First-principles data

According to r2SCAN, Na2ZnTiTe4 (I-4) has a formation enthalpy of -0.8 eV per atom.
According to N12, Zr4CN (I-4m2) has a N(E) within ~0.2 eV of E_F of 0.537 states/eV per atom.
According to PBEsol, Ti3RuCoCu (I4/mmm) (I4/mmm ordered phase, 80% dissimilar pairs) has a formation enthalpy of -0.4 eV per atom.
According to LDA (VWN), MnFe2 (Fmmm) (+0.8% biaxial strain in the (001) plane) has a magnetic moment per atom of 1.6 μB per atom.
At the LDA level, COS (R3m) (P = 0.5 GPa) shows a lowest ω_opt(Γ) (< 0 if imaginary) of 126.1 cm-1.
According to r2SCAN, Ni3Bi (I4/mmm) has a mean atomic volume of 14 Å^3/atom.
At the LDA (VWN) level, Mn2N (P-31m) shows a magnetic moment per atom of 1.3 μB per atom.
According to PBEsol, SnPbGe2 (Pmc21) has a mean atomic volume of 30 Å^3/atom.
According to HSE06+D3, C16H4F6P2Se2 (P-1) (P = 1.5 GPa) has a theoretical minimum vertical band gap of 2.092 eV.
According to PBEsol, MgPb3Se2Te2 (R3m) has a mean atomic volume of 29 Å^3/atom.
According to LDA, Li2SrPH (Cmcm) has a theoretical minimum vertical band gap of 1.599 eV.
At the PBEsol level, BaSr2Cu4 (Immm) shows a N(E) within ~0.2 eV of E_F of 0.528 states/eV per atom.